## isolated neutral Be–Os atom pair, lowest state found, impact parameter b = 0, vs. E_cm
scalar-relativistic PBE0 results
remark: not checked against measurements; lacks spin-orbit coupling, which matters here
r_min at 1 eV: 1.508 Å
r_min at 3 eV: 1.422 Å
r_min at 10 eV: 1.252 Å
r_min at 30 eV: 1.031 Å
r_min at 100 eV: 0.788 Å

## isolated neutral Be–Rh atom pair, lowest state found, impact parameter b = 0, vs. E_cm
scalar-relativistic PBE0 results
remark: not checked against measurements
r_min at 1000 eV: 0.3559 Å
r_min at 3000 eV: 0.2181 Å

## isolated neutral Tl–Pb atom pair, lowest state found, impact parameter b = 0, vs. E_cm
scalar-relativistic CCSD(T) results
remark: not checked against measurements; lacks spin-orbit coupling, which matters here
r_min at 1 eV: 2.232 Å
r_min at 3 eV: 2.095 Å
r_min at 10 eV: 1.863 Å
r_min at 30 eV: 1.618 Å
r_min at 100 eV: 1.339 Å

## isolated neutral Cl–Cu atom pair, lowest state found, impact parameter b = 0, vs. E_cm
scalar-relativistic PBE0 results
remark: not checked against measurements
r_min at 1000 eV: 0.4907 Å
r_min at 3000 eV: 0.3274 Å

## isolated neutral Cr–Cs atom pair, lowest state found, impact parameter b = 0, vs. E_cm
scalar-relativistic r2SCAN results
remark: not checked against measurements
r_min at 1 eV: 2.330 Å
r_min at 3 eV: 2.050 Å
r_min at 10 eV: 1.730 Å
r_min at 30 eV: 1.438 Å
r_min at 100 eV: 1.128 Å
r_min at 300 eV: 0.871 Å

## isolated neutral Rb–Hg atom pair, lowest state found, impact parameter b = 0, vs. E_cm
scalar-relativistic Hartree-Fock results
remark: not checked against measurements
r_min at 1000 eV: 0.720 Å
r_min at 3000 eV: 0.523 Å

## isolated neutral Mg–Se atom pair, lowest state found, impact parameter b = 0, vs. E_cm
scalar-relativistic PBE0 results
remark: not checked against measurements
r_min at 1000 eV: 0.4675 Å
r_min at 3000 eV: 0.3087 Å

## isolated neutral Ga–Bi atom pair, lowest state found, impact parameter b = 0, vs. E_cm
scalar-relativistic ωB97M-V results
remark: not checked against measurements
r_min at 300 eV: 0.932 Å
r_min at 1000 eV: 0.690 Å
r_min at 3000 eV: 0.506 Å

## isolated neutral O–S atom pair, lowest state found, impact parameter b = 0, vs. E_cm
scalar-relativistic Hartree-Fock results
remark: not checked against measurements
r_min at 1000 eV: 0.3307 Å
r_min at 3000 eV: 0.200 Å

## isolated neutral N–Ca atom pair, lowest state found, impact parameter b = 0, vs. E_cm
scalar-relativistic PBE0 results
remark: not checked against measurements
r_min at 3000 eV: 0.2058 Å

## isolated neutral Te–Os atom pair, lowest state found, impact parameter b = 0, vs. E_cm
scalar-relativistic MP2 results
remark: not checked against measurements
r_min at 300 eV: 1.008 Å

## isolated neutral B–Al atom pair, lowest state found, impact parameter b = 0, vs. E_cm
scalar-relativistic Hartree-Fock results
remark: not checked against measurements
r_min at 1000 eV: 0.2595 Å
r_min at 3000 eV: 0.1389 Å